Calculated properties

Task: estimate the PBEsol result for CrIr3 in Pm-3m.
Answer: lowest ω<sub>opt</sub>(Γ) (< 0 if imaginary) 125.7 cm-1

Task: estimate the PET-OMat-S (machine-learned potential) result for Cd2HgZnSe4 in Cm (+1.6% biaxial strain in the (001) plane, other dimensions held).
Answer: lowest ω<sub>opt</sub>(Γ) (< 0 if imaginary) 28.44 cm-1

Task: estimate the MACE-MPA-0 (machine-learned potential) result for CuCd<sub>2</sub>Pt<sub>3</sub> in P-3m1, trigonal.
Answer: lowest ω<sub>opt</sub>(Γ) (< 0 if imaginary) 35.01 cm-1

Task: estimate the PBEsol result for RhCuGa2 in I-4m2 (on the lattice of CoCuGa2).
Answer: lowest ω<sub>opt</sub>(Γ) (< 0 if imaginary) 116.2 cm-1

Task: estimate the EAM (force field) result for AuAg2 in C2/m.
Answer: lowest ω<sub>opt</sub>(Γ) (< 0 if imaginary) 58.45 cm-1

Task: estimate the PBEsol result for InPt<sub>2</sub>Ti in P4/mmm, tetragonal (keeping the ScPt<sub>2</sub>In lattice).
Answer: lowest ω<sub>opt</sub>(Γ) (< 0 if imaginary) 72.66 cm-1

Task: estimate the PBEsol result for MgLiFrTeSe in C222<sub>1</sub>, orthorhombic.
Answer: lowest ω<sub>opt</sub>(Γ) (< 0 if imaginary) 35.45 cm-1, mean clamped-ion dielectric constant 4.920 and isotropically averaged refractive index n(λ → ∞) 2.218

Task: estimate the PBEsol result for Ca2BiSbO6 in R-3.
Answer: lowest ω<sub>opt</sub>(Γ) (< 0 if imaginary) 120.5 cm-1, mean clamped-ion dielectric constant 4.992, isotropically averaged refractive index n(λ → ∞) 2.234 and extraordinary minus ordinary refractive index -0.117